First-principles data

With r²SCAN, we obtain for H_i in low-density a-InGaZnO4 (ρ = 5.24 g/cm³) (charge +1, hydroxyl O bonded to In at 2.17 and 2.17 Å, next O at 2.17 Å from H) (remark: a learned potential made the glass; this method's wavenumbers just missed their lab check) a harmonic O-H stretch wavenumber of 3638 cm-1, a O-H bond length of 0.973 Å and a Bader charge of H of 0.59 e.